Simulation summary

- RuSi (ruthenium monosilicide) [Pm-3m], beryllium interstitial: r2SCAN Bader charge on Be 1.39 e, atomic magnetic moment of beryllium 0 μ_B, V_rel 13.2 Å^3, closest Be-Si contact 1.93 Å, closest Be-Ru contact 2.15 Å